Computed values

Calculations on the reaction In-O + NH3 → In-NH2 + H-O of one molecule with one In-O bond in amorphous-phase In2O3 (at a 2.15 Å bond chosen for low product energy, attacked In: 6 O, leaving O: 4 In at 95°, 103° and 124° to the bond) with PBE0-D3(BJ) on r²SCAN+rVV10 geometries (remark: not checked against measurements; a learned potential made the glass; the search is unsure in glasses with a metal) yield an E(pre-reaction complex) − E(empty glass) − E(free molecule) of 0.67 eV.
Calculations on an O atom (bonded to 1 In and 2 Ga; 2.27 Å from the defect) at an O vacancy holding two H (charge +2; as one H on metal and a hydroxyl; the missing O was bonded to 3 Ga; nearest metals Ga at 1.9 Å, Ga at 2.2 Å, Ga at 2.3 Å, In at 3.5 Å and Ga at 3.7 Å) in amorphous ternary oxide containing indium and gallium in a mole ratio of 1 to 5 with r2SCAN meta-GGA (remark: such values missed their lab check; a learned potential made the glass) yield a ¹⁷O quadrupolar coupling constant C_Q of 5.67 MHz and an electric-field-gradient (EFG) asymmetry η of 0.47.